Calculated properties

crystal & space group & case & theory & remark & result \\
\hline
clean copper (111) surface & - & bis(cyclopentadienyl)ruthenium adsorbed on a full inhibitor layer of aniline (bound by aniline → C6H6N* + ½ H2; 5.4 per nm²), less one molecule per cell,, 1.48 nm² supercell & r2SCAN+rVV10 & not checked against measurements & molecular adsorption energy (negative if bound) -0.60 eV \\
gas-phase ion-pair formation e⁻ + SnMe3(CH2Ph) → SnMe2(CH2Ph)⁺ + CH3⁻ + e⁻ & - & - & r2SCAN-D4//ωB97X-D3(BJ) & not checked against measurements & thermochemical threshold energy at 0 K 8.87 eV \\
aqueous [CoCl6]³⁻ & - & octahedral, singlet & B3LYP-D4/C-PCM with no outer waters & a closed shell was kept, though an open one is lower & zero-point energy 17.1 kJ/mol; harmonic wavenumber of the symmetric stretch of the bonds to Co 254 cm-1; coordination number of Co 6 \\
a-InGaZnO$_4$ obtained at a quenching rate of 3 K ps⁻¹ & - & In atom (neighbours O at 2.15, 2.16, 2.19, 2.19, 2.26 and 2.35 Å; nearest metal In at 3.30 Å; 4.85 Å from the defect) at an O vacancy (charge +1; the missing O was bonded to 1 In, 1 Ga and 2 Zn; nearest metals In at 1.7 Å, Ga at 2.0 Å, Zn at 2.3 Å, Zn at 2.6 Å and Ga at 3.5 Å) & HSE06 on r2SCAN geometries & not checked against measurements; a learned potential made the glass; this method's Ga and In couplings were 30 to 70% too small in two measured radicals; the isotropic part lacks core polarization; this form is never the stable one in HSE06 & isotropic ¹¹⁵In hyperfine coupling 55.6 MHz; principal ¹¹⁵In hyperfine value (smallest in size) 54.9 MHz; principal ¹¹⁵In hyperfine value (middle in size) 55.0 MHz; principal ¹¹⁵In hyperfine value (largest in size) 56.9 MHz \\
a bilayer of WSSe (S-W-Se from the bottom) on MoSSe (Se-Mo-S from the bottom) sliding from AbA BaB to AbA CbC stacking & - & sites lettered from the bottom, anions in capitals, strained to a common lattice & optB86b-vdW & not checked against measurements; sensitive to the choice of valence shells & interlayer binding energy (in AbA BaB stacking) 24.85 meV/Å²; sliding barrier (out of AbA BaB stacking) 18.80 meV per unit cell; sliding barrier per area (out of AbA BaB stacking) 2.083 meV/Å²; sliding barrier (out of AbA CbC stacking) 8.86 meV per unit cell; peak interlayer shear stress (out of AbA BaB stacking) 490 MPa \\
GaSb (gallium(III) antimonide) & F$\bar{4}$3m & interstitial lithium at a (110) antiphase domain boundary, defect charge +1, most favorable bulk site taken as zero & r2SCAN (VASP) & not checked against measurements & site energy (5.5 Å from the fault's middle, beside 4 Ga) 0.010 eV; site energy (7.6 Å from the fault's middle, beside 4 Sb) 0.102 eV \\
gas-phase NiHI fragmenting into NiH and atomic iodine & - & - & r2SCAN-D4//ωB97X-D3(BJ) & not checked against measurements; an electronic state is unsure & bond dissociation energy at 0 K 2.58 eV \\
Ni$_{11}$Zr$_9$ & I4/m & r2SCAN-relaxed structure & PBEsol & - & product ρλ of resistivity and mean free path (constant mean free path, along a) 23.2 ×10⁻¹⁶ Ω m²; product ρλ of resistivity and mean free path (constant mean free path, along c) 26.6 ×10⁻¹⁶ Ω m²; product ρλ of resistivity and mean free path (constant mean free path, from the conductivity's mean over directions) 24.3 ×10⁻¹⁶ Ω m² \\
SiO$_2$(101) (α-cristobalite, OSiMe3: 2.4 nm⁻², OH: 2.4 nm⁻²) & - & O atom (in CH2O2; bonded to H and C; donating an H bond to O) of reacted HCOOH (turned into C2H5O2 (with CH3 from the slab, on Si)), surface concentration Γ = 0.61 nm⁻² & r2SCAN on r2SCAN+rVV10 geometries & one of several forms of this termination; other products may be lower & Bader charge of O (ground state) -1.19 e; Bader charge of O (with the core hole, counting its charge) -0.72 e; adsorbate's gain of Bader electrons with the core hole (which overstates the charge transfer) 0.31 \\
elemental silicon-I & - & Sc interstitial, charge +2, spin 1/2, about C3v symmetry, nucleus: Sc with 10 Si at 2.49 to 2.83 Å, part of the defect and with the most spin & HSE06 & - & net spin on the atom (in its Voronoi cell) 0.350 electrons; net s spin on the atom (in its PAW sphere) 0.005 electrons; net p spin on the atom (in its PAW sphere) 0.007 electrons; net d spin on the atom (in its PAW sphere) 0.303 electrons \\
intermediate in the aqueous cleavage of the Si-O bond of Si(OSiH3)2(NH2)-OSiH3 (a cluster model of silicon oxynitride) by F⁻ & - & 3 further explicit waters, etchant at 1 mol/L, associative path; at this point: adduct & ωB97M-V/SMD//B3LYP-D4 & - & Si-O Wiberg bond order (bond to the leaving group) 0.54; intrinsic atomic orbital charge on the central Si 1.84 e; intrinsic atomic orbital charge on the leaving O -1.02 e; Si-F Wiberg bond order (new bond) 0.43 \\
tausonite (strontium titanium trioxide) & - & substitutional Y on the Ti site & r2SCAN with HSE06 band edges & a further charge may be stable; this method missed its lab check & highest stable charge 0.00 e; lowest stable charge -1 e \\
single W adatom on one layer of pseudomorphic Ta on Mo(110) & - & - & r2SCAN+rVV10 & this method missed its lab check on metal adatoms; the added element's arrangement is assumed & adsorption energy from the free atom (negative if bound) -5.864 eV \\
baddeleyite-type hafnium(IV) oxide & - & substitutional Ni on the Hf site, net spin moment: 2 μB for charge 0, 1 μB for charge -1 & HSE06 & the spin is unsure; such values missed their lab check & effective phonon energy (charge 0, along the 0/-1 configuration coordinate) 26 meV; relaxation energy (charge -1, from the geometry of charge 0) 1.32 eV; Huang Rhys factor (charge -1, from the geometry of charge 0) 39; effective phonon energy (charge -1, along the 0/-1 configuration coordinate) 29 meV; emission width at 0 K (electron capture at charge 0) 0.52 eV \\
adsorbate-free Ru(0001) & - & surface Ru atom (bonded to 9 Ru, and to C and Ni of the adsorbate; 0.1 Å above the adsorbate-free surface's top heavy atom; one of 2 alike) beside the adsorbed product of the step Ni(CO)4 → Ni(CO)3* + CO*, surface concentration Γ = 0.99 nm⁻² & r2SCAN+rVV10 & the product may have lower forms & shortest bond length Ru-Ru 2.67 Å; longest bond length Ru-Ru 2.81 Å; bond length Ru-C (to the adsorbate) 1.91 Å; bond length Ru-Ni (to the adsorbate) 2.56 Å \\
amorphous In-Ga-Zn oxide (In:Ga:Zn = 1:4:1) & - & O atom (neighbours Ga at 1.84 Å (which has 5 O), Zn at 1.99 Å (4 O), In at 2.20 Å (6 O), In at 2.52 Å (6 O); 3.57 Å from the defect) at interstitial H (charge -1; as H on metal; nearest metals Ga at 1.6 Å, Ga at 2.2 Å, Ga at 3.2 Å, Ga at 3.3 Å and In at 3.4 Å) & HSE06 ΔSCF on r2SCAN geometries & not checked against measurements; a learned potential made the glass; usually not the lowest form at this charge; includes a lasting rearrangement of the glass; without the cell's charged background, about 0.2 eV higher per unit of positive charge & core-level O 1s binding-energy shift (relative to its element's mean in the defect-free film) -0.54 eV \\
4H-carborundum & - & substitutional F on the C site next to a vacancy on the Si sublattice, 4H polytype, charge +2, spin 3/2, on the hexagonal site of Si and the quasi-cubic site of C, about Cs symmetry, nucleus: Si with 4 C at 1.84 to 1.89 Å, 1.84 Å from the atom with the most spin, mean of 4 alike & r2SCAN on HSE06 geometries & a state with opposed spins is lower; not HSE06's ground state; the isotropic part lacks core polarization & isotropic ²⁹Si hyperfine coupling a 11.1 MHz; axial ²⁹Si hyperfine coupling b (A∥ = a + 2b) 0.20 MHz \\
third transition state in the aqueous cleavage of the Ge-Ge bond of GeH(OH)2-GeH3 (a cluster model of germanium) by HF2⁻ & - & 3 further explicit waters, etchant at 1 mol/L, associative path; at this point: 2 H transfers & ωB97M-V/SMD//B3LYP-D4 & - & intrinsic atomic orbital charge on the central Ge 1.54 e; intrinsic atomic orbital charge on the leaving Ge -0.17 e \\
FSG (SiOF) with 7 at.% F (modeled as Si$_{36}$F$_8$O$_{68}$) & - & reaction Si-F + H2O → Si-OH + HF of one molecule with one Si-F bond, for one reaction site picked to give a low-energy transition state, where F bonded to 1 Si is displaced from Si bonded to 1 F and 3 O, breaking a 1.59 Å bond & transition-state theory on r2SCAN+rVV10 & not checked against measurements; the glass is a bond-switching model; may be several orders of magnitude too high; no tunnelling or back reaction & log10 of the rate constant in s⁻¹ (once the molecule is beside the bond, 25 °C) -5.8; log10 of the rate per bond in s⁻¹ (in equilibrium with the gas at 1 bar, 25 °C) -6.4 \\
pristine W(110) surface & - & reaction Ti(NMe2)4 → Ti(NMe2)3* + NMe2* (dissociative adsorption), 1.13 nm² surface cell & transition-state theory on r2SCAN+rVV10 & this method missed its lab check on barriers & log10 of the rate constant of crossing the barrier in s⁻¹ (from the adsorbed state, 100 °C) 5.7; log10 of the rate constant of crossing the barrier in s⁻¹ (from the adsorbed state, 200 °C) 7.3; log10 of the rate constant of crossing the barrier in s⁻¹ (from the adsorbed state, 300 °C) 8.4; log10 of the rate constant of crossing the barrier in s⁻¹ (from the adsorbed state, 400 °C) 9.1 \\
CH$_4$ adsorption on Ge(100)-2×1 with a single H on each atom of every dimer & - & molecular adsorbate, areal density 0.78 nm⁻² & r2SCAN+rVV10 & - & deformation energy of the surface 0.00 eV; deformation energy of the adsorbate 0.00 eV; interaction energy of the deformed adsorbate and surface -0.13 eV; nonlocal dispersion term of the adsorption energy -0.10 eV; zero-point energy change on adsorption 0.03 eV; highest harmonic wavenumber of the adsorbate 3146 cm-1 \\
the reaction TiI* → Ti* + I* on Si/Ti-terminated C54-TiSi2(131) (axes a < b < c) & - & - & rev-vdW-DF2 & this method puts whole depositions too far uphill & reaction energy (each species adsorbed separately) 0.69 eV \\
gas-phase reaction e + Nb(O)H → NbO + H⁺ + 2e & - & - & CCSD(T)//ωB97X-D3(BJ) & not checked against measurements; some of this molecule's thresholds have a large triples correction & thermochemical threshold energy at 0 K 16.30 eV \\
second transition state in the aqueous cleavage of the Si-H bond of Si(GeH3)(SiH3)(OH)-H (a cluster model of SiGe) by HF2⁻ & - & 3 further explicit waters, etchant at 1 mol/L, associative path; at this point: Si-H breaks and H transfer & ωB97M-V/SMD//B3LYP-D4 & - & Si-H Wiberg bond order (bond to the leaving group) 0.39; intrinsic atomic orbital charge on the central Si 1.02 e; intrinsic atomic orbital charge on the leaving H -0.32 e \\